Simulation summary

DFT-r2SCAN predicts that RhPd [#187] (remark: doubtful: a missing or small moment may come from starting with too little spin, or none) has a phonon-limited in-plane resistivity ρ_ab at room temperature of 24.65 micro-ohm cm, a phonon-limited resistivity along the c axis at room temperature of 21.23 micro-ohm cm, an e-ph coupling constant of 0.764 and an electronic mean free path at room temperature of 2.506 nm.

DFT-r2SCAN predicts that ScRhGa5 [P4/mmm] has a phonon-limited in-plane resistivity ρ_ab at room temperature of 14.71 micro-ohm cm, a phonon-limited resistivity along the c axis at room temperature of 22.14 micro-ohm cm, an e-ph coupling constant of 0.380 and an electronic mean free path at room temperature of 9.452 nm.

DFT-r2SCAN gives CaY₂Te₃ [#164] (remark: doubtful) a phonon-limited in-plane resistivity ρ_ab at room temperature of 75.77 micro-ohm cm, a phonon-limited resistivity along the c axis at room temperature of 466.0 micro-ohm cm, an e-ph coupling constant of 0.699 and an electronic mean free path at room temperature of 3.249 nm.

DFT-PBEsol gives ZrNbRuN3 [P6322] (remark: doubtful) a phonon-limited in-plane resistivity ρ_ab at room temperature of 84.92 micro-ohm cm, a phonon-limited resistivity along the c axis at room temperature of 81.87 micro-ohm cm, an e-ph coupling constant of 1.286 and an electronic mean free path at room temperature of 1.407 nm.

DFT-r2SCAN gives Ti4AlO2S [P-6m2] a phonon-limited in-plane resistivity ρ_ab at room temperature of 113.9 micro-ohm cm, a phonon-limited resistivity along the c axis at room temperature of 123.3 micro-ohm cm, an e-ph coupling constant of 0.749 and an electronic mean free path at room temperature of 1.934 nm.

DFT-r2SCAN gives Lu4SnN2S [P-6m2] (on the lattice of Sc4SnN2S) a phonon-limited in-plane resistivity ρ_ab at room temperature of 11.55 micro-ohm cm, a phonon-limited resistivity along the c axis at room temperature of 229.0 micro-ohm cm, an e-ph coupling constant of 0.230 and an electronic mean free path at room temperature of 11.78 nm.

DFT-PBEsol predicts that HfNbC₂ [#166] has a phonon-limited in-plane resistivity ρ_ab at room temperature of 18.83 micro-ohm cm, a phonon-limited resistivity along the c axis at room temperature of 16.59 micro-ohm cm, an e-ph coupling constant of 0.536 and an electronic mean free path at room temperature of 6.084 nm.

DFT-r2SCAN gives zirconium(II) oxide [#189] (same cell size and shape as TiO) (remark: doubtful) a phonon-limited in-plane resistivity ρ_ab at room temperature of 9.896 micro-ohm cm, a phonon-limited resistivity along the c axis at room temperature of 14.16 micro-ohm cm, an e-ph coupling constant of 0.062 and an electronic mean free path at room temperature of 79.86 nm.

DFT-r2SCAN predicts that MgTiAu₂ [#194] (same cell size and shape as MgScAu₂) (remark: doubtful) has a phonon-limited in-plane resistivity ρ_ab at room temperature of 158.2 micro-ohm cm, a phonon-limited resistivity along the c axis at room temperature of 141.9 micro-ohm cm, an e-ph coupling constant of 0.343 and an electronic mean free path at room temperature of 4.104 nm.

DFT-r2SCAN gives Ti₃ZrC₂As₂ [#156] (same cell size and shape as Ti₃TaC₂As₂) a phonon-limited in-plane resistivity ρ_ab at room temperature of 46.42 micro-ohm cm, a phonon-limited resistivity along the c axis at room temperature of 57.61 micro-ohm cm, an e-ph coupling constant of 0.760 and an electronic mean free path at room temperature of 2.778 nm.

DFT-r2SCAN gives La2PdCuGe2 [P-6m2] (on the lattice of La2NiCuGe2) a phonon-limited in-plane resistivity ρ_ab at room temperature of 26.51 micro-ohm cm, a phonon-limited resistivity along the c axis at room temperature of 623.8 micro-ohm cm, an e-ph coupling constant of 0.328 and an electronic mean free path at room temperature of 7.685 nm.

DFT-r2SCAN gives TaNb₂TiN₄ [#156] (same cell size and shape as TaNb₂VN₄) a phonon-limited in-plane resistivity ρ_ab at room temperature of 33.67 micro-ohm cm, a phonon-limited resistivity along the c axis at room temperature of 249.4 micro-ohm cm, an e-ph coupling constant of 0.383 and an electronic mean free path at room temperature of 8.743 nm.

DFT-r2SCAN gives Ti4MoAl3 [I4/mmm] (remark: doubtful) a phonon-limited in-plane resistivity ρ_ab at room temperature of 97.67 micro-ohm cm, a phonon-limited resistivity along the c axis at room temperature of 98.43 micro-ohm cm, an e-ph coupling constant of 0.364 and an electronic mean free path at room temperature of 2.620 nm.

DFT-r2SCAN predicts that SrAu3Zn2 [P6/mmm] has a phonon-limited in-plane resistivity ρ_ab at room temperature of 22.37 micro-ohm cm, a phonon-limited resistivity along the c axis at room temperature of 8.115 micro-ohm cm, an e-ph coupling constant of 0.578 and an electronic mean free path at room temperature of 8.338 nm.

DFT-r2SCAN gives Zr₂WIn [#123] a phonon-limited in-plane resistivity ρ_ab at room temperature of 29.49 micro-ohm cm, a phonon-limited resistivity along the c axis at room temperature of 53.34 micro-ohm cm, an e-ph coupling constant of 0.496 and an electronic mean free path at room temperature of 5.320 nm.

DFT-r2SCAN predicts that LaCoGa₃ [#107] has a phonon-limited in-plane resistivity ρ_ab at room temperature of 42.39 micro-ohm cm, a phonon-limited resistivity along the c axis at room temperature of 67.79 micro-ohm cm, an e-ph coupling constant of 0.762 and an electronic mean free path at room temperature of 3.023 nm.